r2SCAN predicts that SrCu₂Ge₂ [I4/mmm] has an average Sr vibrational frequency ωav of 127 cm^-1, an average Cu vibrational frequency ωav of 130 cm^-1 and an average Ge vibrational frequency ωav of 156 cm^-1.
r2SCAN+rVV10 gives K2NaInCl6 [P21/c] an average K vibrational frequency ωav of 105 cm^-1, an average Na vibrational frequency ωav of 165 cm^-1, an average In vibrational frequency ωav of 135 cm^-1 and an average Cl vibrational frequency ωav of 151 cm^-1.
r2SCAN+rVV10 predicts that Ge₄Se₃S [P1̄] has an average Ge vibrational frequency ωav of 133 cm^-1, an average Se vibrational frequency ωav of 137 cm^-1 and an average S vibrational frequency ωav of 223 cm^-1.
r2SCAN predicts that Mn₂Fe₃Al₃ [Immm] has an average Mn vibrational frequency ωav of 201 cm^-1, an average Fe vibrational frequency ωav of 196 cm^-1 and an average Al vibrational frequency ωav of 291 cm^-1.
r2SCAN+rVV10 gives RbBaPS4 [Pnma] an average Rb vibrational frequency ωav of 61 cm^-1, an average Ba vibrational frequency ωav of 86 cm^-1, an average P vibrational frequency ωav of 413 cm^-1 and an average S vibrational frequency ωav of 226 cm^-1.
r2SCAN+U predicts that NiGaAlO4 [Imma] has an average Ni vibrational frequency ωav of 260 cm^-1, an average Ga vibrational frequency ωav of 252 cm^-1, an average Al vibrational frequency ωav of 408 cm^-1 and an average O vibrational frequency ωav of 506 cm^-1.
r2SCAN+rVV10 gives hexagonal LaCl₃ an average La vibrational frequency ωav of 112 cm^-1 and an average Cl vibrational frequency ωav of 175 cm^-1.
r2SCAN+rVV10 gives Ag₂AsPS₄ [P1] an average Ag vibrational frequency ωav of 77 cm^-1, an average As vibrational frequency ωav of 163 cm^-1, an average P vibrational frequency ωav of 296 cm^-1 and an average S vibrational frequency ωav of 245 cm^-1.
r2SCAN gives BaMgGe [P4/nmm] a mean phonon frequency of 138 cm^-1, a Debye temperature θD from the average phonon frequency of 264 K, a width of the largest phonon bandgap of 28 cm^-1, a vibrational energy at 0 K of 25.6 meV/atom and a specific heat at constant volume at 298 K of 0.306 kJ/(kg K).
r2SCAN predicts that LaOBr [P4/nmm] has an average La vibrational frequency ωav of 132 cm^-1, an average O vibrational frequency ωav of 368 cm^-1 and an average Br vibrational frequency ωav of 100 cm^-1.
r2SCAN+rVV10 predicts that Ba₂AuBi [Fm3̄m] has an average Ba vibrational frequency ωav of 73 cm^-1, an average Au vibrational frequency ωav of 32 cm^-1 and an average Bi vibrational frequency ωav of 67 cm^-1.
r2SCAN+U gives MnHf(AsO4)2 [I-4m2] an average Mn vibrational frequency ωav of 190 cm^-1, an average Hf vibrational frequency ωav of 157 cm^-1, an average As vibrational frequency ωav of 341 cm^-1 and an average O vibrational frequency ωav of 467 cm^-1.
r2SCAN gives Ga₂SiS [I4̄2d] an average Ga vibrational frequency ωav of 159 cm^-1, an average Si vibrational frequency ωav of 334 cm^-1 and an average S vibrational frequency ωav of 245 cm^-1.
r2SCAN+rVV10 predicts that CsGdSiS4 [P212121] has an average Cs vibrational frequency ωav of 56 cm^-1, an average Gd vibrational frequency ωav of 101 cm^-1, an average Si vibrational frequency ωav of 402 cm^-1 and an average S vibrational frequency ωav of 242 cm^-1.
r2SCAN predicts that Sr₃Au₂ [R3̄] has an average Sr vibrational frequency ωav of 92 cm^-1 and an average Au vibrational frequency ωav of 52 cm^-1.
r2SCAN+rVV10 predicts that Zr2Se3S [Pmn21] has an average Zr vibrational frequency ωav of 150 cm^-1, an average Se vibrational frequency ωav of 149 cm^-1 and an average S vibrational frequency ωav of 246 cm^-1.